{"formula": "W₃MoTe₆Se₂", "sg": "P-6m2, #187", "case": "temperature: 300 K", "xc": "r²SCAN+rVV10", "phononic part of the thermal conductivity [W/(m·K)]": 21, "monoisotopic lattice thermal conductivity [W/(m·K)]": 23, "phonon thermal conductivity κph in grains of size 100 nm [W/(m·K)]": 9.7, "lattice thermal diffusivity [mm²/s]": 13, "isochoric heat capacity per unit volume [MJ/(m³ K)]": 1.61, "heat-capacity-weighted mean anharmonic linewidth relative to frequency (%)": 0.32}
{"formula": "BaGd2Te4", "sg": "Pnma", "case": "at 600 K", "xc": "r²SCAN+rVV10", "phononic part of the thermal conductivity [W/(m·K)]": 0.80, "monoisotopic lattice thermal conductivity [W/(m·K)]": 0.80, "phonon thermal conductivity κph in grains of size 100 nm [W/(m·K)]": 0.69, "lattice thermal diffusivity [mm²/s]": 0.70, "isochoric heat capacity per unit volume [MJ/(m³ K)]": 1.15, "heat-capacity-weighted mean anharmonic linewidth relative to frequency (%)": 3.2}
{"formula": "PbMnO(BO₃)", "sg": "Pnma, #62", "case": "temperature: 300 K", "xc": "r²SCAN+U", "κL,a [W/(m·K)]": 1.8, "lattice thermal conductivity along [010] [W/(m·K)]": 3.4, "lattice thermal conductivity along [001] [W/(m·K)]": 2.7}
{"formula": "Cu₂AlBSe₄", "sg": "I-4, #82", "case": "temperature: 600 K", "xc": "r²SCAN", "phononic part of the thermal conductivity [W/(m·K)]": 2.4, "monoisotopic lattice thermal conductivity [W/(m·K)]": 2.4, "phonon thermal conductivity κph in grains of size 100 nm [W/(m·K)]": 1.5, "lattice thermal diffusivity [mm²/s]": 1.1, "isochoric heat capacity per unit volume [MJ/(m³ K)]": 2.09, "heat-capacity-weighted mean anharmonic linewidth relative to frequency (%)": 4.6}